Simulation summary

2H-SiC (space group P63mc) was studied in LDA, where its calculated smallest valence-to-conduction band gap at the same k-point equals 3.903 eV. In experiments on SiC (3C, F-43m), the smallest direct gap is 6.0 eV (298 K).
InAl3O6 (space group R3) was studied in PBE+D3(BJ), where its calculated smallest valence-to-conduction band gap at the same k-point equals 3.595 eV.